Computed values

1. Ti(N(CH3)2)2NCl adsorbed on N/Ti-terminated TiN(100): rev-vdW-DF2 shortest Ti-N distance (adsorbate Ti, surface N) 1.97 Å, shortest bond from adsorbate Ti to surface Ti 2.77 Å, shortest N-Ti distance (adsorbate N, surface Ti) 1.83 Å, shortest Cl-Ti distance (adsorbate Cl, surface Ti) 2.56 Å, d_max(Ti-N) within the adsorbate 2.19 Å, C-N bond length of the adsorbed species 1.47 Å